Computed values

Q: What does HSE06 on r2SCAN geometries give for a Ga atom (bonded to 4 O; 3.38 Å from the defect) at interstitial H (charge +1; as a hydroxyl; nearest metals In at 2.8 Å, Zn at 2.9 Å, In at 3.0 Å, Zn at 3.0 Å and In at 3.1 Å) in amorphous InGaZnO4 of low density (5.24 g/cm³) (remark: such values missed their lab check; a learned potential made the glass; includes a lasting rearrangement of the glass)?
A: The ⁷¹Ga QCC (C_Q) is 18.3 MHz.